gallium(III) nitride, Sn-Mn pair ($\mathrm{Sn_{Ga}}$–$\mathrm{Mn_{Ga}}$), charge 0, spin 5/2, about C1 symmetry, nucleus: Ga with 4 N at 1.90 to 1.96 Å, 3.14 Å from the atom with the most spin by DD-PBE0 on HSE06 geometries (remark: the isotropic part lacks core polarization) → ⁶⁹Ga isotropic hyperfine coupling 8.80 MHz, axial hyperfine coupling constant b of ⁶⁹Ga (with A∥ = a + 2b) 0.59 MHz